tetragonal Ag-Cu compound AgCu<sub>8</sub> [I4/mmm]; r2SCAN+rVV10; E<sub>f</sub> 0.0 eV per atom